## Hg4SSeTe2 [I-42m], hole-type charge carriers
HSE06+SOC results
Seebeck coefficient α for a doping density of 1e+18/cm³ at 900 K: -46 μV/K
Seebeck coefficient α for a doping density of 1e+19/cm³ at 900 K: 6 μV/K
Seebeck coefficient α for a doping density of 1e+20/cm³ at 900 K: 176 μV/K
Seebeck coefficient α for a doping density of 1e+21/cm³ at 900 K: 93 μV/K

## TaO(AsO4) [P4/n], holes
HSE06+SOC results
Seebeck coefficient α for a doping density of 1e+18/cm³ at 900 K: 888 μV/K
Seebeck coefficient α for a doping density of 1e+19/cm³ at 900 K: 690 μV/K
Seebeck coefficient α for a doping density of 1e+20/cm³ at 900 K: 491 μV/K
Seebeck coefficient α for a doping density of 1e+21/cm³ at 900 K: 293 μV/K

## sodium yttrium oxide [C2/c], hole-type charge carriers
r2SCAN+SOC results
Seebeck coefficient α for a doping density of 1e+18/cm³ at 900 K: 877 μV/K
Seebeck coefficient α for a doping density of 1e+19/cm³ at 900 K: 679 μV/K
Seebeck coefficient α for a doping density of 1e+20/cm³ at 900 K: 480 μV/K
Seebeck coefficient α for a doping density of 1e+21/cm³ at 900 K: 284 μV/K

## O5PSb [C2/c], hole-type charge carriers
HSE06+SOC results
Seebeck coefficient α for a doping density of 1e+18/cm³ at 900 K: 860 μV/K
Seebeck coefficient α for a doping density of 1e+19/cm³ at 900 K: 662 μV/K
Seebeck coefficient α for a doping density of 1e+20/cm³ at 900 K: 463 μV/K
Seebeck coefficient α for a doping density of 1e+21/cm³ at 900 K: 267 μV/K

## BaGa4O7 [C2/c], n-type conduction
HSE06+SOC results
Seebeck coefficient α for a doping density of 1e+18/cm³ at 900 K: -513 μV/K
Seebeck coefficient α for a doping density of 1e+19/cm³ at 900 K: -317 μV/K
Seebeck coefficient α for a doping density of 1e+20/cm³ at 900 K: -139 μV/K

## Be2(BO3)(OH) [Pbca], holes
r2SCAN+SOC results
Seebeck coefficient α for a doping density of 1e+18/cm³ at 900 K: 778 μV/K
Seebeck coefficient α for a doping density of 1e+19/cm³ at 900 K: 579 μV/K
Seebeck coefficient α for a doping density of 1e+20/cm³ at 900 K: 382 μV/K
Seebeck coefficient α for a doping density of 1e+21/cm³ at 900 K: 190 μV/K

## CrO5Sr2 [C2/m], n-type conduction
r2SCAN+SOC results
remark: The undoped crystal's own electrons and holes change the coefficient by 10 μV/K or more up to 10¹⁸ per cm³ at 600 K and up to 10¹⁹ at 900 K, and the second set's often at heavier doping and lower temperature too. Those values, of which some even have their sign reversed, hang on the gap, and on giving electrons and holes the same relaxation time. r2SCAN usually makes a gap too narrow. HSE06 gives these bands a gap of 2.13 eV; The electrons are so heavy that they may hop rather than move in bands, which the calculation assumes
Seebeck coefficient α for a doping density of 1e+18/cm³ at 900 K: 458 μV/K
Seebeck coefficient α for a doping density of 1e+19/cm³ at 900 K: -251 μV/K
Seebeck coefficient α for a doping density of 1e+20/cm³ at 900 K: -467 μV/K
Seebeck coefficient α for a doping density of 1e+21/cm³ at 900 K: -274 μV/K

## low albite (AlNaO8Si3), n-type conduction
r2SCAN+SOC results
Seebeck coefficient α for a doping density of 1e+18/cm³ at 900 K: -545 μV/K
Seebeck coefficient α for a doping density of 1e+19/cm³ at 900 K: -348 μV/K
Seebeck coefficient α for a doping density of 1e+20/cm³ at 900 K: -164 μV/K

## cubic SrHfO3 [Pm-3m], electrons
HSE06+SOC results
Seebeck coefficient α for a doping density of 1e+18/cm³ at 900 K: -643 μV/K
Seebeck coefficient α for a doping density of 1e+19/cm³ at 900 K: -446 μV/K
Seebeck coefficient α for a doping density of 1e+20/cm³ at 900 K: -256 μV/K
Seebeck coefficient α for a doping density of 1e+21/cm³ at 900 K: -108 μV/K

## AgCu3In4Te8 [P1], n-type conduction
r2SCAN+SOC results
remark: The undoped crystal's own electrons and holes change the coefficient by 10 μV/K or more up to 10¹⁸ per cm³ at 600 K and up to 10¹⁸ at 900 K, and the second set's often at heavier doping and lower temperature too. Those values hang on the gap, and on giving electrons and holes the same relaxation time. r2SCAN usually makes a gap too narrow. HSE06 gives these bands a gap of 0.75 eV
Seebeck coefficient α for a doping density of 1e+18/cm³ at 900 K: -166 μV/K
Seebeck coefficient α for a doping density of 1e+19/cm³ at 900 K: -180 μV/K
Seebeck coefficient α for a doping density of 1e+20/cm³ at 900 K: -140 μV/K

## magnesium heptaboride [Imma], hole-type charge carriers
r2SCAN+SOC results
Seebeck coefficient α for a doping density of 1e+18/cm³ at 900 K: 748 μV/K
Seebeck coefficient α for a doping density of 1e+19/cm³ at 900 K: 550 μV/K
Seebeck coefficient α for a doping density of 1e+20/cm³ at 900 K: 353 μV/K
Seebeck coefficient α for a doping density of 1e+21/cm³ at 900 K: 164 μV/K

## weberite-type Ag2F7InMg, hole-type charge carriers
r2SCAN+SOC results
remark: The holes are so heavy that they may hop rather than move in bands, which the calculation assumes
Seebeck coefficient α for a doping density of 1e+18/cm³ at 900 K: 873 μV/K
Seebeck coefficient α for a doping density of 1e+19/cm³ at 900 K: 680 μV/K
Seebeck coefficient α for a doping density of 1e+20/cm³ at 900 K: 482 μV/K
Seebeck coefficient α for a doping density of 1e+21/cm³ at 900 K: 282 μV/K

## F13Sb4Tl [I-4], n-type conduction
r2SCAN+SOC results
Seebeck coefficient α for a doping density of 1e+18/cm³ at 900 K: -734 μV/K
Seebeck coefficient α for a doping density of 1e+19/cm³ at 900 K: -536 μV/K
Seebeck coefficient α for a doping density of 1e+20/cm³ at 900 K: -340 μV/K
Seebeck coefficient α for a doping density of 1e+21/cm³ at 900 K: -159 μV/K

## Ag3S8SnY3 [R-3m], hole-type charge carriers
r2SCAN+SOC results
remark: The undoped crystal's own electrons and holes change the coefficient by 10 μV/K or more up to 10¹⁹ per cm³ at 600 K and up to 10²⁰ at 900 K, and the second set's often at heavier doping and lower temperature too. Those values, of which some even have their sign reversed, hang on the gap, and on giving electrons and holes the same relaxation time. r2SCAN usually makes a gap too narrow. HSE06 gives these bands a gap of 1.05 eV
Seebeck coefficient α for a doping density of 1e+18/cm³ at 900 K: -22 μV/K
Seebeck coefficient α for a doping density of 1e+19/cm³ at 900 K: 130 μV/K
Seebeck coefficient α for a doping density of 1e+20/cm³ at 900 K: 308 μV/K
Seebeck coefficient α for a doping density of 1e+21/cm³ at 900 K: 141 μV/K

## Mg2TaN3 [C2/m], electrons
HSE06+SOC results
Seebeck coefficient α for a doping density of 1e+18/cm³ at 900 K: -581 μV/K
Seebeck coefficient α for a doping density of 1e+19/cm³ at 900 K: -385 μV/K
Seebeck coefficient α for a doping density of 1e+20/cm³ at 900 K: -213 μV/K
Seebeck coefficient α for a doping density of 1e+21/cm³ at 900 K: -100 μV/K

## AsRhSb [P2_1/c], hole-type charge carriers
r2SCAN+SOC results
remark: The undoped crystal's own electrons and holes change the coefficient by 10 μV/K or more up to 10¹⁹ per cm³ at 600 K and up to 10²⁰ at 900 K, and the second set's often at heavier doping and lower temperature too. Those values hang on the gap, and on giving electrons and holes the same relaxation time. r2SCAN usually makes a gap too narrow. HSE06 gives these bands a gap of 0.59 eV
Seebeck coefficient α for a doping density of 1e+18/cm³ at 900 K: 50 μV/K
Seebeck coefficient α for a doping density of 1e+19/cm³ at 900 K: 129 μV/K
Seebeck coefficient α for a doping density of 1e+20/cm³ at 900 K: 293 μV/K
Seebeck coefficient α for a doping density of 1e+21/cm³ at 900 K: 140 μV/K

## β-zinc diphosphide [P2_1/c], n-type conduction
r2SCAN+SOC results
remark: The undoped crystal's own electrons and holes change the coefficient by 10 μV/K or more up to 10¹⁸ per cm³ at 900 K, and the second set's often at heavier doping and lower temperature too. Those values hang on the gap, and on giving electrons and holes the same relaxation time. r2SCAN usually makes a gap too narrow. HSE06 gives these bands a gap of 1.45 eV
Seebeck coefficient α for a doping density of 1e+18/cm³ at 900 K: -546 μV/K
Seebeck coefficient α for a doping density of 1e+19/cm³ at 900 K: -476 μV/K
Seebeck coefficient α for a doping density of 1e+20/cm³ at 900 K: -285 μV/K
Seebeck coefficient α for a doping density of 1e+21/cm³ at 900 K: -105 μV/K

## 3R-CuLaO2, n-type conduction
HSE06+SOC results
Seebeck coefficient α for a doping density of 1e+18/cm³ at 900 K: -705 μV/K
Seebeck coefficient α for a doping density of 1e+19/cm³ at 900 K: -507 μV/K
Seebeck coefficient α for a doping density of 1e+20/cm³ at 900 K: -311 μV/K
Seebeck coefficient α for a doping density of 1e+21/cm³ at 900 K: -135 μV/K

## ScInF6 [R-3], electrons
r2SCAN+SOC results
Seebeck coefficient α for a doping density of 1e+18/cm³ at 900 K: -630 μV/K
Seebeck coefficient α for a doping density of 1e+19/cm³ at 900 K: -433 μV/K
Seebeck coefficient α for a doping density of 1e+20/cm³ at 900 K: -249 μV/K
Seebeck coefficient α for a doping density of 1e+21/cm³ at 900 K: -129 μV/K

## CdS [R3m], holes
HSE06+SOC results
Seebeck coefficient α for a doping density of 1e+18/cm³ at 900 K: 726 μV/K
Seebeck coefficient α for a doping density of 1e+19/cm³ at 900 K: 528 μV/K
Seebeck coefficient α for a doping density of 1e+20/cm³ at 900 K: 333 μV/K
Seebeck coefficient α for a doping density of 1e+21/cm³ at 900 K: 155 μV/K

## magnesium tetraboride [Pnma], hole-type charge carriers
HSE06+SOC results
Seebeck coefficient α for a doping density of 1e+18/cm³ at 900 K: 201 μV/K
Seebeck coefficient α for a doping density of 1e+19/cm³ at 900 K: 292 μV/K
Seebeck coefficient α for a doping density of 1e+20/cm³ at 900 K: 128 μV/K

## La3N2Sb [Pmmn], n-type conduction
HSE06+SOC results
Seebeck coefficient α for a doping density of 1e+18/cm³ at 900 K: 11 μV/K
Seebeck coefficient α for a doping density of 1e+19/cm³ at 900 K: -108 μV/K
Seebeck coefficient α for a doping density of 1e+20/cm³ at 900 K: -144 μV/K

## Hg2P4SiSn [I-4], n-type conduction
r2SCAN+SOC results
remark: The undoped crystal's own electrons and holes change the coefficient by 10 μV/K or more up to 10¹⁸ per cm³ at 900 K, and the second set's often at heavier doping and lower temperature too. Those values hang on the gap, and on giving electrons and holes the same relaxation time. r2SCAN usually makes a gap too narrow. HSE06 gives these bands a gap of 1.17 eV
Seebeck coefficient α for a doping density of 1e+18/cm³ at 900 K: -349 μV/K
Seebeck coefficient α for a doping density of 1e+19/cm³ at 900 K: -203 μV/K
Seebeck coefficient α for a doping density of 1e+20/cm³ at 900 K: -142 μV/K

## SrMg2N2 [P-3m1], holes
r2SCAN+SOC results
Seebeck coefficient α for a doping density of 1e+18/cm³ at 900 K: 844 μV/K
Seebeck coefficient α for a doping density of 1e+19/cm³ at 900 K: 646 μV/K
Seebeck coefficient α for a doping density of 1e+20/cm³ at 900 K: 448 μV/K
Seebeck coefficient α for a doping density of 1e+21/cm³ at 900 K: 256 μV/K

## dysprosium diselenide [P4/nmm], hole-type charge carriers
r2SCAN+SOC results
remark: The undoped crystal's own electrons and holes change the coefficient by 10 μV/K or more up to 10²⁰ per cm³ at 300 K, up to 10²¹ at 600 K and up to 10²¹ at 900 K, and the second set's often at heavier doping and lower temperature too. Those values hang on the overlap, and on giving electrons and holes the same relaxation time. r2SCAN can close a real gap
Seebeck coefficient α for a doping density of 1e+18/cm³ at 900 K: 1 μV/K
Seebeck coefficient α for a doping density of 1e+19/cm³ at 900 K: 1 μV/K
Seebeck coefficient α for a doping density of 1e+20/cm³ at 900 K: 1 μV/K
Seebeck coefficient α for a doping density of 1e+21/cm³ at 900 K: 0 μV/K

## Mg6SiSn2 [Immm], n-type conduction
r2SCAN+SOC results
remark: The undoped crystal's own electrons and holes change the coefficient by 10 μV/K or more up to 10¹⁸ per cm³ at 300 K, up to 10¹⁹ at 600 K and up to 10²⁰ at 900 K, and the second set's often at heavier doping and lower temperature too. Those values hang on the gap, and on giving electrons and holes the same relaxation time. r2SCAN usually makes a gap too narrow. HSE06 gives these bands a gap of 0.26 eV
Seebeck coefficient α for a doping density of 1e+18/cm³ at 900 K: -111 μV/K
Seebeck coefficient α for a doping density of 1e+19/cm³ at 900 K: -154 μV/K
Seebeck coefficient α for a doping density of 1e+20/cm³ at 900 K: -253 μV/K
Seebeck coefficient α for a doping density of 1e+21/cm³ at 900 K: -110 μV/K

## Al3LaO7Sr [Cmm2], hole-type charge carriers
HSE06+SOC results
remark: The holes are so heavy that they may hop rather than move in bands, which the calculation assumes
Seebeck coefficient α for a doping density of 1e+18/cm³ at 900 K: 837 μV/K
Seebeck coefficient α for a doping density of 1e+19/cm³ at 900 K: 639 μV/K
Seebeck coefficient α for a doping density of 1e+20/cm³ at 900 K: 441 μV/K
Seebeck coefficient α for a doping density of 1e+21/cm³ at 900 K: 243 μV/K

## Ba2BiNbO6 [R-3], hole-type charge carriers
r2SCAN+SOC results
Seebeck coefficient α for a doping density of 1e+18/cm³ at 900 K: 663 μV/K
Seebeck coefficient α for a doping density of 1e+19/cm³ at 900 K: 465 μV/K
Seebeck coefficient α for a doping density of 1e+20/cm³ at 900 K: 273 μV/K
Seebeck coefficient α for a doping density of 1e+21/cm³ at 900 K: 115 μV/K

## AgAs3Ge2 [Cc], hole-type charge carriers
r2SCAN+SOC results
remark: The undoped crystal's own electrons and holes change the coefficient by 10 μV/K or more up to 10²⁰ per cm³ at 300 K, up to 10²⁰ at 600 K and up to 10²¹ at 900 K, and the second set's often at heavier doping and lower temperature too. Those values, of which some even have their sign reversed, hang on the overlap, and on giving electrons and holes the same relaxation time. r2SCAN can close a real gap. HSE06 gives these bands no gap
Seebeck coefficient α for a doping density of 1e+18/cm³ at 900 K: -12 μV/K
Seebeck coefficient α for a doping density of 1e+19/cm³ at 900 K: -10 μV/K
Seebeck coefficient α for a doping density of 1e+20/cm³ at 900 K: 8 μV/K
Seebeck coefficient α for a doping density of 1e+21/cm³ at 900 K: 53 μV/K

## IrScSi [Pnma], hole-type charge carriers
r2SCAN+SOC results
remark: The undoped crystal's own electrons and holes change the coefficient by 10 μV/K or more up to 10²¹ per cm³ at 300 K, up to 10²¹ at 600 K and up to 10²¹ at 900 K, and the second set's often at heavier doping and lower temperature too. Those values, of which some even have their sign reversed, hang on the overlap, and on giving electrons and holes the same relaxation time. HSE06 gives these bands no gap
Seebeck coefficient α for a doping density of 1e+18/cm³ at 900 K: -11 μV/K
Seebeck coefficient α for a doping density of 1e+19/cm³ at 900 K: -11 μV/K
Seebeck coefficient α for a doping density of 1e+20/cm³ at 900 K: -10 μV/K
Seebeck coefficient α for a doping density of 1e+21/cm³ at 900 K: 0 μV/K

## As4Ga4SZn [R3m], n-type conduction
r2SCAN+SOC results
Seebeck coefficient α for a doping density of 1e+18/cm³ at 900 K: -389 μV/K
Seebeck coefficient α for a doping density of 1e+19/cm³ at 900 K: -232 μV/K
Seebeck coefficient α for a doping density of 1e+20/cm³ at 900 K: -159 μV/K

## cyclopentadienylzirconium tribromide [P-1], n-type conduction
HSE06+SOC results
remark: The electrons are so heavy that they may hop rather than move in bands, which the calculation assumes
Seebeck coefficient α for a doping density of 1e+18/cm³ at 900 K: -791 μV/K
Seebeck coefficient α for a doping density of 1e+19/cm³ at 900 K: -592 μV/K
Seebeck coefficient α for a doping density of 1e+20/cm³ at 900 K: -393 μV/K
Seebeck coefficient α for a doping density of 1e+21/cm³ at 900 K: -187 μV/K